Calculated properties

When the (010) surface of SrPd2Al (Pmmn) (3.4 Å film) is calculated with r2SCAN, the average nearest-neighbour interatomic distance is 2.710 Å, the film thickness t from the outermost nuclear positions is 2.656 Å and the minimum atomic pair distance r_min is 2.526 Å.